V2Nb (P-3m1) by PET-OMat-S (machine-learned potential) -> formation energy 0.32 eV per atom
PbCdSSe (Pmm2) by DFT-r2SCAN -> formation energy -0.58 eV per atom
AgInCuSn (Pm) by DFT (LDA) (remark: doubtful: it includes the strain energy of another functional's geometry) -> formation energy 0.10 eV per atom
HfSnGe2O8 (Cm) by DFT-r2SCAN (remark: doubtful: it includes the strain energy of another functional's geometry) -> formation energy -2.21 eV per atom
LaPt2Si2 (I4/mmm) by r2SCAN+D3(BJ)-ATM (remark: doubtful: it includes the strain energy of another functional's geometry) -> formation energy -1.10 eV per atom
Sn2SSe3 (P-6m2) by DFT (LDA) (remark: doubtful: it includes the strain energy of another functional's geometry) -> formation energy -0.17 eV per atom
delafossite AgAlO2 (R-3m) by DFT-PBE -> formation energy -1.95 eV per atom
Ca3Ag3PBi2 (P-6) by PBE+rVV10L (remark: doubtful: it includes the strain energy of another functional's geometry) -> formation energy -0.62 eV per atom
strontium metagermanate (R32) by DFT-PBEsol (remark: doubtful: it includes the strain energy of another functional's geometry) -> formation energy -2.08 eV per atom
BiTaSe4 (P-6m2) by WC (remark: doubtful: it includes the strain energy of another functional's geometry) -> formation energy -0.34 eV per atom
In4BAl3N8 (Cm) by PET-MAD-S 1.6 (machine-learned potential) -> formation energy -0.55 eV per atom
KLaTi2O6 (P4/mmm) by DFT-r2SCAN -> formation energy -3.35 eV per atom